An unsupported 2.95-nm-thick nanosheet with (110) faces, made of AlRu (space group Pm-3m) (14 atomic layers, with 7.9 H atoms/nm² adsorbed in an ordered layer on the top face, 300 K, current along [1-10]) was studied in DFT-r2SCAN (remark: not checked against measurements; a slightly lower magnetic state may exist), where its ballistic conductance divided by width (G_b/W) equals 32.7 G₀/nm, its ballistic Landauer conductance per cross-sectional area G/A equals 0.859 ×10¹⁵ S/m², its ballistic G/A as a fraction of the bulk value equals 0.631 and its fraction of bulk conductivity at the same constant scattering time equals 0.534. Within rev-vdW-DF2, SiHI2 adsorbed on the Ni/Si-terminated NiSi(111) surface (remark: some starts fell apart, so it may be short-lived) is found to have a net atoms-in-molecules (AIM) charge of the adsorbate of -0.05 e, a ΔWF on adsorption, 1.16 nm² per adsorbate of -0.15 eV and a harmonic ν_max of the adsorbate of 2099 1/cm. Within transition-state theory on r²SCAN+rVV10 (no better than guessing on published processes), the initial uptake of dicarbonyl(methylcyclopentadienyl)(nitrosyl)molybdenum after the inhibitor bis(dimethylamino)dimethylsilane (100 Pa; a full layer wherever it stays) on bare TiN(100) vs. amorphous Al2O3 (7.2 OH nm⁻²) (precursor at 10 Pa) (remark: this method missed its lab check on sticking probabilities; first steps on ideal surfaces, not a film's selectivity; one patch of a glass that a learned potential made; the limits are for a further step that takes 1 s or no time; the slab has a lower form; this approach missed its lab check on selectivity; uptake on TiN(100) is rough) is found to have a log₁₀ of uptake rate on TiN(100) over Al2O3 (lower limit, 150 °C) of 21.5 and an upper limit of the base-10 logarithm of the uptake rate on TiN(100) relative to Al2O3 at 150 °C of 23.6. The reaction O-H* + HfCp2Me2 → O-Hf(C5H5)Me2* + CpH (HfCp2Me2 = bis(cyclopentadienyl)dimethylhafnium) on amorphous WO3 slab with a surface OH density of 4.1 per nm², modeling the native oxide on tungsten (1.46 nm² cell, gas at 10 Pa) was studied in transition-state theory on rev-vdW-DF2//r²SCAN+rVV10 (remark: this method missed its lab check on sticking probabilities; a higher saddle may lie on the way; an unconfirmed saddle; one patch of a glass that a learned potential made; with estimated vibrations), where its common logarithm of the net per-site reaction rate in s⁻¹ at 150 °C, competition from other reactions ignored equals -6.2, its common logarithm of the net per-site reaction rate in s⁻¹ at 250 °C, competition from other reactions ignored equals -5.4, its common logarithm of the net per-site reaction rate in s⁻¹ at 350 °C, competition from other reactions ignored equals -4.8 and its common logarithm of the net per-site reaction rate in s⁻¹ at 450 °C, competition from other reactions ignored equals -4.4. Within PBE0-D3(BJ)//ωB97X-D3(BJ), the gas-phase dissociative electron attachment e⁻ + (SiMe2O)3 → C6H17O3Si3 (SMILES [CH2][Si]1(C)O[Si](C)(C)O[Si](C)(C)O1) + H⁻ (parent molecule: hexamethylcyclotrisiloxane) (remark: not checked against measurements) is found to have a reaction threshold energy from thermochemistry at 0 K of 3.63 eV. tetragonal (P42/nmc) HfO2 with Ti on 12.5% of the cation sites (stress-free, one quasi-random Hf28Ti4O64 cell) was studied in r²SCAN+rVV10 (remark: this method missed its lab check; the tetragonal cell is distorted, and is tetragonal only on average; the cell is held, and may deform if free; linear only in small fields; the atoms moved further after the cell was relaxed, which leaves some stress), where its average clamped static dielectric constant equals 49.9, its smallest principal component of the clamped static dielectric tensor equals 18.8, its intermediate principal value of the clamped static dielectric tensor equals 56.2 and its largest principal static relative permittivity ε^S equals 74.8. Within r²SCAN+rVV10, a slab model of the orthorhombic Pca21 Hf0.5Zr0.5O2 (101) surface (free-standing, 6 cation layers) (polar axis c, Hf and Zr in alternate planes, with 1 × (OH⁻ added on the positive face and H⁺ added on the negative face) per 37 Å² cell) (remark: not checked against measurements) is found to have an effective CN in cation plane 1, counted from the surface toward which the polarization points of 5.2, an effective CN in cation plane 2, counted from the surface toward which the polarization points of 6.8, an effective CN in cation plane 3, counted from the surface toward which the polarization points of 6.8, an effective CN in cation plane 4, counted from the surface toward which the polarization points of 6.7, an effective CN in cation plane 5, counted from the surface toward which the polarization points of 6.4 and an effective CN in cation plane 6, counted from the surface toward which the polarization points of 5.0. The reaction O-H* + O-SiH(NMe2)2* → (O)2SiH(NMe2)* + HNMe2 (later ligand exchange; following O-H* + SiH(NMe2)3 → O-SiH(NMe2)2* + HNMe2; the grafted Si is bonded to one O of the surface) on amorphous SiO2 with 4.1 OH/nm² (1.45 nm² cell) was studied in ωB97M-V//r²SCAN+rVV10 (remark: r2SCAN+rVV10 missed its lab check on barriers; one patch of a glass that a learned potential made), where its energy barrier equals 0.55 eV and its reverse activation energy from the adsorbed products equals 0.71 eV. Within PBE0-D3(BJ)//ωB97X-D3(BJ), gaseous AlClBr (name: bromochloroaluminium) (remark: not checked against measurements) is found to have a VIE of 8.73 eV, a vertical electron affinity EA_v of 1.79 eV, an EA_ad of 2.30 eV and an anion VDE of 2.81 eV. [WO2Cl(OH)(H2O)2](aq) (distorted octahedral, singlet) was studied in B3LYP-D4/C-PCM with no outer waters, where its W–Cl bond distance equals 2.411 Å, its W–oxo bond length equals 1.729 Å, its d(W–OH) equals 1.920 Å, its shortest W–O(aqua) bond length equals 2.317 Å and its longest W–OH2 bond length equals 2.344 Å. The reaction Al* + en(g) → Al(en)* (en = ethylenediamine) at a top Al atom (originally bonded to 5 F) on α-AlF3(01-12) at its fivefold site (1.92 nm² cell) was studied in RPBE//r²SCAN+rVV10 (remark: not checked against measurements), where its energy change on ligand uptake equals -1.82 eV. An O atom (bonded to 1 In, 1 Ga and 1 Zn; 3.41 Å from the defect) at interstitial H (charge +1; as a hydroxyl; nearest metals Ga at 2.2 Å, Ga at 2.5 Å, Ga at 2.7 Å, In at 2.8 Å and Ga at 3.3 Å) in amorphous In-Ga-Zn-O (In:Ga:Zn = 2:2:1) was studied in LAK on r²SCAN geometries (remark: such values missed their lab check; a learned potential made the glass), where its ¹⁷O quadrupolar coupling constant C_Q equals 4.86 MHz. Within rev-vdW-DF2, the reaction Ru(C6H6)(chd)* + O* → Ru(cyclo[CCHCHCHCHCH])(chd)* + OH* on Ru(10-15) (chd: 1,3-cyclohexadiene) (remark: this method missed its lab check) is found to have an activation energy relative to the separately adsorbed reactants of 1.24 eV. Within DFT-HSE06, ruthenium incorporated on the hafnium sublattice in monoclinic HfO2 (charge -3, spin 1/2, about C1 symmetry, nucleus: Ru with 4 O at 2.02 to 2.13 Å and 1 Hf at 2.67 Å, part of the defect and with the most spin) (remark: this charge is never the stable one) is found to have a net unpaired spin inside the atomic Voronoi polyhedron of 0.938 electrons, a l = 0 projected spin population in the atom's PAW sphere of 0.022 electrons, a p-projected spin magnetization within the atom's PAW sphere of 0.001 electrons and a d contribution to the site's PAW-sphere spin magnetisation of 0.778 electrons. atomic N on AlN(0001) with three NH2 and one NH3 per four top Al atoms (coverage 1.00 per nm²) was studied in ωB97M-V//r²SCAN+rVV10 (remark: not checked against measurements; the slab has an unscreened polarization field; at best metastable, as a reacted form is lower in r2SCAN+rVV10), where its adsorption energy E_ads (negative = exothermic) equals -0.76 eV and its adsorption energy with respect to 1/2 N2(g) equals 4.25 eV. Within HSE06 on r²SCAN geometries, an In atom (bonded to 5 O at 2.02 to 2.16 Å) in amorphous In2O3 (defect-free, quenched sample 3) (remark: such values missed their lab check, which had only other elements; a learned potential made the glass) is found to have a nuclear quadrupole interaction constant C_Q(¹¹⁵In) of -94 MHz. Within scalar-relativistic r²SCAN, an isolated neutral Sb–Tl atom pair (lowest electronic state found, spin-unrestricted) is found to have a net number of unpaired spins at a separation of 1.6 Å of 0.00, a net number of unpaired spins at a separation of 1.8 Å of 0.00, a net number of unpaired spins at a separation of 2 Å of 0.00, a net number of unpaired spins at a separation of 2.2 Å of 2, a net number of unpaired spins at a separation of 2.4 Å of 2 and a net number of unpaired spins at a separation of 2.6 Å of 2. Within HSE06 on r²SCAN geometries, a Zn atom (bonded to 4 O; 1.94 Å from the defect) at an O vacancy (charge +2; the missing O was bonded to 1 In, 1 Ga and 1 Zn; nearest metals Zn at 1.9 Å, In at 2.2 Å, Ga at 2.5 Å, Ga at 3.2 Å and Ga at 3.3 Å) in low-density a-InGaZnO4 (ρ = 4.75 g/cm³) (remark: such values missed their lab check; a learned potential made the glass) is found to have a ⁶⁷Zn quadrupole coupling constant (C_Q) of 23.4 MHz. an O vacancy with added H and F near the interface of amorphous SiO2 on amorphous InGaZnO4 (model 2) (0.4 Å into the amorphous SiO2 from interface 1) was studied in TASK (remark: one site in one model; shallow levels aren't counted; includes a wider rearrangement of the stack; its depth differs with its charge), where its stable defect charge at E_F − E_V = 0, with E_V that of a-InGaZnO4 equals 2 e and its stable charge state at the CBM of amorphous InGaZnO4 equals 0.00 e. Within RPBE//rev-vdW-DF2, the reaction OSiO* → SiO* + O* on Si-terminated tetragonal WSi2(112) (remark: the surface itself rearranges) is found to have a forward activation barrier from the adsorbed reactant of 1.00 eV. Within DFT-r2SCAN, SiC (space group P6_3mc) (4H polytype, in compression along [0001], other stresses relaxed) is found to have a (V − V_0)/V_0 at 12% strain in compression of -9.0 %, a (V − V_0)/V_0 at 14% strain in compression of -10.2 %, a (V − V_0)/V_0 at 16% strain in compression of -11.4 %, a (V − V_0)/V_0 at 18% strain in compression of -12.3 %, a (V − V_0)/V_0 at 20% strain in compression of -13.1 % and a (V − V_0)/V_0 at 21% strain in compression of -13.5 %. dissociative electron capture by gaseous TaCl4(NH2) to form the TaCl4⁻ anion and neutral NH2 was studied in PBE0-D3(BJ)//ωB97X-D3(BJ) (remark: not checked against measurements; a ground state's spin is unsure), where its reaction threshold energy from thermochemistry at 0 K equals 1.79 eV. the asymmetric 40.5° grain boundary (5 -14 3)/(-5 -13 6) (Σ23) in fcc Ag was studied in RPBE (remark: not checked against measurements), where its grain boundary energy equals 0.47 J m⁻². Within ωB97M-V//PBE0-D3(BJ), gaseous MnCl3 is found to have a ground-state spin multiplicity, M = 2S + 1 of 5. Within ωB97M-V//ωB97X-D3(BJ), gaseous CF2BrI (name: bromodifluoroiodomethane) is found to have a VIE of 10.07 eV and an adiabatic IE of 9.92 eV. The reaction Si-H* + BCl3 → Si-BCl2* + HCl (ligand exchange on a hydrogen-ended surface) on dimerized Si(100)-(2×1), θ(H) = 1 ML, one H on every dimer atom (1.18 nm² cell) was studied in ωB97M-V//r²SCAN+rVV10 (remark: not checked against measurements), where its activation energy from the adsorbed state equals 1.74 eV, its energy of the transition state above the separated reactants equals 1.42 eV, its reverse activation energy from the adsorbed products equals 1.07 eV and its overall barrier height, largest energy difference between any state and a later, higher one, counting desorption equals 1.74 eV. In cluster with 3 atoms on Cu(111) (lowest form found, unreacted with the surface) was studied in r²SCAN+rVV10 (remark: this method missed its lab check), where its E_b/n relative to isolated adatoms (positive = attractive) equals 0.03 eV, its E_(N−1) + E_1 − E_N (adsorbed clusters and isolated adatom) equals 0.10 eV and its mean adsorption energy per atom relative to free atoms (positive = exothermic) equals 2.96 eV. Within DFT-r2SCAN, an O atom (bonded to 1 In, 1 Ga and 2 Zn; 3.28 Å from the defect) at an O vacancy (charge 0; the missing O was bonded to 1 In and 3 Zn; nearest metals In at 1.5 Å, Zn at 1.5 Å, Zn at 2.4 Å, Zn at 2.9 Å and In at 3.5 Å) in amorphous In-Ga-Zn-O (In:Ga:Zn = 5:1:6) (remark: not checked against measurements; a learned potential made the glass; it may ionize in a larger cell; with the core hole its sign may differ) is found to have an initial-state oxygen 1s core-electron binding energy minus its mean value in the film without defects of 0.22 eV and a change in the atom's initial-state O 1s binding energy on introducing the defect of 0.03 eV. Within HSE06-D3(BJ)//r²SCAN+rVV10, the reaction SiH4(g) → SiH3* + H* (dissociative adsorption) at the two atoms of one dimer (bare Si and bare Si) on clean Si(001)-(2×1) surface with one Sb substituted just below the reaction site (2.36 nm² cell) (remark: not checked against measurements; its electronic state is in doubt) is found to have an adsorption energy of the reactant before it reacts (negative values mean binding) of -0.43 eV and an E_rxn (product vs. separated reactants) of -2.02 eV. Within PBEsol at r²SCAN's lattice, fluorine incorporated on the oxygen sublattice adjacent to interstitial hydrogen in alpha-Al2O3 (space group R-3c) (charge 0, C1 symmetry, local vibrational mode: the highest of 3) is found to have a harmonic frequency calculated in the 80-atom host supercell with one k-point of 1741 1/cm. the gas-phase dissociative electron attachment e⁻ + PdCp(allyl) → Pd(allyl)⁻ (rearranged) + Cp was studied in r²SCAN-D4//ωB97X-D3(BJ) (remark: not checked against measurements), where its reaction threshold energy from thermochemistry at 0 K equals 2.26 eV. Within HSE06 on r²SCAN+rVV10 geometries, B-doped rocksalt AlN with 4.17% of the cation sites substituted (stress-free, one quasi-random Al46B2N48 cell) (remark: this method missed its lab check) is found to have a calculated band gap (counting any defect levels) of 4.8 eV.